Calculated properties

CuPtOSe (R3m, rhombohedral) was studied in PET-OMat-S (machine-learned potential) (remark: without LO-TO splitting), where its top optical phonon equals 528 cm⁻¹.